| compound | symmetry | case | functional | remark | ω_max(Γ) [cm-1] |
|---|---|---|---|---|---|
| ScAl₃O₆ | Pm | - | SevenNet-l3i5 (machine-learned potential) | without LO-TO splitting | 1095 |
| Pb₂SeTe | P4̄m2 | - | MACE-MPA-0 (machine-learned potential) | without LO-TO splitting | 117 |
| Cu₂CaSnSe₄ | I4̄2m | - | PET-OMAD-S+D3(BJ) (machine-learned potential) | doubtful: it relaxed to a cell whose proportions differ from the given one's by over 8%; without LO-TO splitting | 246 |
| PbGe₂SiO₈ | Cmmm | - | DFT (PBEsol) | without LO-TO splitting | 804 |
| InNa₃S₂ | Pmmm | - | DFT (r2SCAN) | without LO-TO splitting | 337 |
| cubic SrHfO₃ | Pm3̄m | - | DFT (PBEsol) | without LO-TO splitting | 598 |
| LaBi₂FeO₆ | R3 | - | PET-OMat-S (machine-learned potential) | without LO-TO splitting | 554 |
| SnSSe | - | sheet | PET-MAD-S 1.6 (machine-learned potential) | without LO-TO splitting | 332 |